Calculated properties

Q: What does PBE+U give for NaLiCrF5 [P-1]?
A: The magnetization M is 0.4 Bohr magnetons per atom.

As measured, Nb2O5 (α) has an electron mass of 4 m_e (oxygen-deficient, n-type, Seebeck effect).
Q: What does PBEsol give for Nb2O5 [Cmmm] (remark: doubtful)?
A: The electron band mass is 0.38 m_e.